First-principles data

CdI2-type HfS2, B_S defect | r2SCAN+rVV10 | shortest B–Hf bond length, q = -2: 2.23 Å | boron displacement from the lattice site in the -2 charge state: 0.25 Å | shortest B–Hf bond length, q = -3: 2.20 Å | boron displacement from the lattice site in the -3 charge state: 0.25 Å